Calculated properties

[MS2] hafnium titanium vanadium oxide HfTi2VO8 in #65 (remark: doubtful): mean density of states in a window of roughly ±0.4 eV centred on E_F = 0.209 states/eV per atom, near-E_F spin polarization = 99.93 %
[GGA-PBE] HfZrNi2Al2 intermetallic in #189: mean density of states in a window of roughly ±0.4 eV centred on E_F = 0.523 states/eV per atom